Simulation summary

Q: What does PBE give for ZnCdAl4O8 (F-43m)?
A: The hole mass (harmonic mean over directions) is 0.890 m_e, the shear modulus (Hill average) is 78.98 GPa, the Young's modulus (Hill average) is 206.8 GPa, the highest zone-centre vibration of the computed cell is 797.0 cm⁻¹, the energy of mixing from CdAl2O4 and ZnAl2O4 in the Fd-3m structure is 15.74 meV/atom and the Poisson's ratio (Hill average) is 0.309.

When bulk Ag2O (Pn-3m) is measured, the band gap is 1.35 eV (approximate).
Task: estimate the HSE06 result for the cubic Ag2O (111) surface (Pn-3m, #224) (thickness t = 5.4 Å).
Answer: calculated smallest direct gap 1.594 eV

Q: What does PBEsol give for the PtNiGe2 (010) surface (P21/c, #14) (thickness t = 5.9 Å)?
A: The mean distance to the nearest neighbour is 2.372 Å, the distance between the film's outermost nuclei is 4.824 Å and the shortest distance between two atoms is 2.325 Å.

Task: estimate the PBE result for a Ti-for-Y substitution in YB2C2 (P4/mbm, #127) (site fraction 1/8).
Answer: substitution energy 2.01 eV